## product complex of the gas-phase reaction CoCp(CO)2 + SiH(NH2)3 → CoH(CO)2 + Si(NH2)3(cyclo[CHCHCHCHCH]), singlet; second reactant: a molecular model of a hydride on nitride; surface modeled: silicon nitride
ωB97X-V results
Si–C distance (bond formed in the reaction): 1.87 Å
Si-C MBO (bond formed on reaction): 1.00

## the aqueous conversion of [Pb(NH3)2(OH)(H2O)2]⁺ (square pyramidal, singlet) to [Pb(NH3)2(OH)(H2O)]⁺ (seesaw, singlet), balanced by liquid water
ωB97M-V/SMD//B3LYP-D4 with 12 explicit outer waters and a learned potential's vibrations results
remark: not checked against measurements; unsure by about 10 kJ/mol
change in standard Gibbs free energy at 25 °C: 7.0 kJ mol⁻¹

## Ga-Zn-O in the amorphous phase (Ga:Zn at. ratio 5:1), Ga atom (neighbours O at 1.82, 1.90 and 1.93 Å; H at 2.03 Å; nearest metal Ga at 2.87 Å; 1.67 Å from the defect) at an O vacancy holding one H (charge 0; as H on metal; the missing O was bonded to 3 Ga; nearest metals Ga at 1.3 Å, Ga at 1.7 Å, Ga at 2.8 Å, Ga at 3.3 Å and Ga at 3.5 Å)
r²SCAN results
remark: not checked against measurements; a learned potential made the glass; this method's Ga and In couplings were 30 to 70% too small in two measured radicals; the isotropic part lacks core polarization; this form is never the stable one in HSE06
⁶⁹Ga isotropic hyperfine coupling constant: 618 MHz
smallest-magnitude principal component of the ⁶⁹Ga HFC tensor: 583 MHz
intermediate-magnitude principal value of the ⁶⁹Ga hyperfine tensor: 589 MHz
largest-magnitude principal value of the ⁶⁹Ga hyperfine tensor: 681 MHz

## the gas-phase dissociative electron attachment e⁻ + FeOF2 → FeOF⁻ + F
ωB97M-V//ωB97X-D3(BJ) results
remark: not checked against measurements; unsure, as CCSD(T) disagrees; the double hybrid and the other functionals disagree
thermochemical onset at 0 K: 0.89 eV

## intralayer Ti interstitial in free-standing monolayer 2H-MoS2
dielectric-dependent range-separated hybrid r²SCAN results
lowest-energy charge state for a mid-gap Fermi level: 0.00 e
maximum stable defect charge q_max: 1 e
lower end of the range of stable charges: -1 e

## Pt [Fm-3m], O migration by the interstitial mechanism, under 1 bar of O2, as if the solution stayed dilute and no compound formed
PBEsol + harmonic transition-state theory on rescaled r²SCAN geometries and vibrations results
remark: the same calculation in r2SCAN missed its lab check on diffusivities; run without spin, though r2SCAN would give the crystal moments
log10 P (permeability in atoms/m/s, T = 100 °C): -25.7
log10 P (permeability in atoms/m/s, T = 400 °C): -6.1
log10 P (permeability in atoms/m/s, T = 800 °C): 3.1

## isolated neutral B–Cl atom pair, lowest state found, referenced to the free atoms
scalar-relativistic LDA results
remark: not checked against measurements
E_int at R = 0.7 Å: 99.51 eV
E_int at R = 0.8 Å: 62.33 eV
E_int at R = 0.9 Å: 36.15 eV
E_int at R = 1 Å: 19.02 eV
E_int at R = 1.1 Å: 8.279 eV
E_int at R = 1.2 Å: 1.735 eV

## zinc monoxide, sulfur atom occupying an oxygen lattice site neighboring an oxygen vacancy, q = +2
r²SCAN results
remark: such values missed their lab check
initial-state ΔBE(O 1s) vs. defect-free crystal (single atom at r = 2.9 Å from defect center): 0.95 eV
average change in oxygen 1s binding energy from its perfect-crystal value for 2 atoms 3.6 Å from the defect center (initial-state approximation): 1.02 eV
initial-state ΔBE(O 1s) vs. defect-free crystal (single atom at r = 3.9 Å from defect center): 1.07 eV
average change in oxygen 1s binding energy from its perfect-crystal value for 2 atoms 4.2 Å from the defect center (initial-state approximation): 0.96 eV
average change in oxygen 1s binding energy from its perfect-crystal value for 2 atoms 4.5 Å from the defect center (initial-state approximation): 0.92 eV